Computed values

formula, symmetry, case, functional, result
K₄NiO₄, "C2/m, No. 12", magnetic moments reversed on every other (110) plane, PBEsol, volume 17.2 Å³/atom
LaZnSi, P-6m2, -, SCAN+rVV10, formation energy -0.71 eV/atom